Simulation summary

Q: What does r²SCAN give for TiCoB3 (space group Cmcm)?
A: The computed band gap is 0.00 eV.

Q: What does GGA-PBEsol give for BeCd<sub>2</sub>SSe<sub>2</sub> (space group Imm2)?
A: The mean electron mass is 0.13 electron masses.

Q: What does PET-OMAD-S (machine-learned potential) give for YPtSiGe (space group Amm2) (1/1 SL)?
A: The shear modulus (Hill average) is 36.23 GPa, the Young's modulus (Hill average) is 98.70 GPa, the highest zone-centre vibration of the computed cell is 388.8 cm⁻¹, the Poisson's ratio (Hill average) is 0.362, the longitudinal speed of sound in a polycrystal is 4.399 km/s and the transverse speed of sound in a polycrystal is 2.045 km/s.

Task: estimate the sX-LDA result for an isolated sheet of lead bismuth sulfide Pb<sub>2</sub>Bi<sub>2</sub>S<sub>5</sub> (2L, θ = 0°, S aligned over a deeper S atom).
Answer: computed band gap 1.02 eV

Task: estimate the r²SCAN result for TaPt<sub>2</sub>Ni intermetallic (space group I4/mmm).
Answer: volume 14.5 Å³ per atom

Q: What does r²SCAN give for cubic Laves phase YAl<sub>2</sub>?
A: The volume is 20.2 Å³ per atom.

Task: estimate the r²SCAN result for TiNbIr<sub>2</sub>SiGe (space group P-6m2) (2/2 SL).
Answer: density 11.64 g/cm³, mean distance to the nearest neighbour 2.573 Å, lattice constant a 4.240 Å, lattice constant c 11.47 Å, mean distance from Ti to its 14 nearest neighbours 2.834 Å and mean distance from Nb to its 14 nearest neighbours 2.849 Å

Task: estimate the r²SCAN result for Ta6GaPt (space group Pm-3).
Answer: volume 17.3 Å³ per atom